Computed values

According to HSE06, Ir2Ag3 in R-3m, No. 166 has an electronic density of states near the Fermi level (within about 0.2 eV) of 0.573 states/eV per atom, a GH of 67.52 GPa, a VRH Young's modulus of 180.6 GPa, a stiffness matrix element C11 of 363.0 GPa, a stiffness matrix element C12 of 151.4 GPa and a stiffness matrix element C13 of 102.0 GPa.
At the r2SCAN level, Mg2LuZn4 in I4/mmm, No. 139 shows an electronic density of states near the Fermi level (within about 0.2 eV) of 0.305 states/eV per atom.
At the rev-vdW-DF2 level, TiTaSb in I4/mmm (+5.4% shear strain between [001] and [110]) shows an electronic density of states near the Fermi level (within about 0.2 eV) of 0.640 states/eV per atom, an energy difference ΔE with respect to the unstrained lattice of 5.402 meV/atom and a shear component of the stress tensor of 1.683 GPa.
According to HSE12, CaMgGa3 in I-4m2, No. 119 (same cell size and shape as CaZnGa3) has an electronic density of states near the Fermi level (within about 0.2 eV) of 0.180 states/eV per atom.
At the v2-sregTM level, Mo2Ag2Cu in I4mm, No. 107 (at a pressure of 12 GPa) shows an electronic density of states near the Fermi level (within about 0.2 eV) of 0.640 states/eV per atom.
According to r2SCAN, Ga3NSb2 in I-4m2, No. 119 (same cell size and shape as In3NSb2) has an electronic density of states near the Fermi level (within about 0.2 eV) of 0.255 states/eV per atom.
At the LAK level, La2RhAu in R3m, No. 160 shows an electronic density of states near the Fermi level (within about 0.2 eV) of 0.538 states/eV per atom and a mean magnitude of the group velocity on the Fermi surface of 3.031 10⁵ m/s.
At the r2SCAN+SOC level, Ta4W2Mo3 in P-3m1 shows an electronic density of states near the Fermi level (within about 0.2 eV) of 0.587 states/eV per atom.
At the r2SCAN+rVV10 level, Mo2NiAl3 in R-3m, No. 166 shows an electronic density of states near the Fermi level (within about 0.2 eV) of 0.466 states/eV per atom.
According to PBEsol, Ni2GaSi in P63/mmc, No. 194 has an electronic density of states near the Fermi level (within about 0.2 eV) of 0.321 states/eV per atom, a GH of 35.02 GPa, a VRH Young's modulus of 98.51 GPa, a stiffness matrix element C11 of 283.9 GPa, a stiffness matrix element C12 of 113.5 GPa and a stiffness matrix element C13 of 115.8 GPa.
According to SCAN+rVV10, Co3Zn in P4/mmm, No. 123 has an electronic density of states near the Fermi level (within about 0.2 eV) of 0.490 states/eV per atom, a mean magnitude of the group velocity on the Fermi surface of 4.663 10⁵ m/s, a near-EF spin polarization of -47.14 % and a maximum local spin moment of 1.871 μ_B.
At the r2SCAN level, HfWSi2C4 in P3m1, No. 156 shows an electronic density of states near the Fermi level (within about 0.2 eV) of 0.300 states/eV per atom.
At the PBEsol level, CGe7 in P3m1, No. 156 shows an electronic density of states near the Fermi level (within about 0.2 eV) of 0.111 states/eV per atom, a GH of 49.10 GPa, a VRH Young's modulus of 121.7 GPa, a stiffness matrix element C11 of 138.8 GPa, a stiffness matrix element C12 of 51.07 GPa and a stiffness matrix element C13 of 33.61 GPa.
According to HSE06, Mg2La3Ga in Cmmm has an electronic density of states near the Fermi level (within about 0.2 eV) of 0.798 states/eV per atom.
At the PBEsol level, CaPdRhP2 in I-4m2, No. 119 (same cell size and shape as CaPdNiP2) shows an electronic density of states near the Fermi level (within about 0.2 eV) of 0.477 states/eV per atom, a directionally averaged bare plasma frequency of 3.966 eV, a ħω_p,ab of 3.017 eV, a ħω_p,c of 5.383 eV, a ρ × λ (directional average) of 17.42 10⁻¹⁶ Ω m² and an ab-plane ρ × λ of 26.73 10⁻¹⁶ Ω m².
According to HSE06, TaPt5 in Cmmm, No. 65 has an electronic density of states near the Fermi level (within about 0.2 eV) of 0.557 states/eV per atom.
According to optB86b-vdW, TaMnRu2 in P4/mmm, No. 123 has an electronic density of states near the Fermi level (within about 0.2 eV) of 0.521 states/eV per atom, a mean magnitude of the group velocity on the Fermi surface of 3.745 10⁵ m/s, a near-EF spin polarization of 52.57 % and a maximum local spin moment of 3.298 μ_B.
At the HSE06 level, HfMoGe4 in C2/m, No. 12 (same cell size and shape as NbMoGe4) shows an electronic density of states near the Fermi level (within about 0.2 eV) of 0.250 states/eV per atom.
At the PBEsol level, TiPt2 in Immm, No. 71 shows an electronic density of states near the Fermi level (within about 0.2 eV) of 0.642 states/eV per atom, a mean magnitude of the group velocity on the Fermi surface of 4.345 10⁵ m/s, a GH of 93.63 GPa, a VRH Young's modulus of 249.0 GPa, a Poisson's ratio (Hill) of 0.330 and a polycrystalline longitudinal sound velocity of 4.769 km/s.
At the r2SCAN+rVV10 level, CsCl-type CoAl shows an electronic density of states near the Fermi level (within about 0.2 eV) of 0.395 states/eV per atom and a mean magnitude of the group velocity on the Fermi surface of 3.177 10⁵ m/s.
According to r2SCAN, PtTe2 in P-3m1 (-0.5% uniaxial strain along [11-20]) has an electronic density of states near the Fermi level (within about 0.2 eV) of 0.375 states/eV per atom, a mean magnitude of the group velocity on the Fermi surface of 5.067 10⁵ m/s, an energy difference ΔE with respect to the unstrained lattice of 0.195 meV/atom and a stress along the uniaxial loading direction (positive for tension) of -0.519 GPa.
At the PBEsol level, Zr5TiSn2 in I4/mmm, No. 139 (applied [001]–[110] shear of +1.5%) shows an electronic density of states near the Fermi level (within about 0.2 eV) of 1.223 states/eV per atom, an energy difference ΔE with respect to the unstrained lattice of 1.099 meV/atom and a shear component of the stress tensor of 1.120 GPa.
At the optB88-vdW level, W in Pm-3n, No. 223 (+0.5% [110] uniaxial strain) shows an electronic density of states near the Fermi level (within about 0.2 eV) of 0.319 states/eV per atom.
At the GAM level, Fe2Co3Pd in P4mm (on the lattice of Fe2Co3Ni) shows an electronic density of states near the Fermi level (within about 0.2 eV) of 1.021 states/eV per atom, a near-EF spin polarization of -72.46 % and a maximum local spin moment of 2.892 μ_B.
According to mBEEF, L21 ScPt2In has an electronic density of states near the Fermi level (within about 0.2 eV) of 0.420 states/eV per atom and a mean magnitude of the group velocity on the Fermi surface of 7.958 10⁵ m/s.
According to HSE06, CuIn2 in P4/mmm has an electronic density of states near the Fermi level (within about 0.2 eV) of 0.312 states/eV per atom and a mean magnitude of the group velocity on the Fermi surface of 13.03 10⁵ m/s.
At the HSE03+SOC level, V2Se in P4/nmm shows an electronic density of states near the Fermi level (within about 0.2 eV) of 0.634 states/eV per atom.
According to PBEsol, TaMn2 in I4/mmm has an electronic density of states near the Fermi level (within about 0.2 eV) of 1.490 states/eV per atom and a mean magnitude of the group velocity on the Fermi surface of 2.428 10⁵ m/s.
At the LDA (VWN) level, HfZrS2Te2 in P-3m1 (+1% biaxial strain in the (0001) plane) shows an electronic density of states near the Fermi level (within about 0.2 eV) of 0.325 states/eV per atom.
At the LDA+SOC level, LaPdZnGe2 in I-4m2, No. 119 (-1% (110) biaxial strain) shows an electronic density of states near the Fermi level (within about 0.2 eV) of 0.262 states/eV per atom.
According to optB88-vdW, CdSe in Fm-3m, No. 225 has an electronic density of states near the Fermi level (within about 0.2 eV) of 0.353 states/eV per atom and a mean magnitude of the group velocity on the Fermi surface of 3.876 10⁵ m/s.
According to HSE06, Y3In in P4/mmm, No. 123 has an electronic density of states near the Fermi level (within about 0.2 eV) of 0.805 states/eV per atom and a mean magnitude of the group velocity on the Fermi surface of 2.670 10⁵ m/s.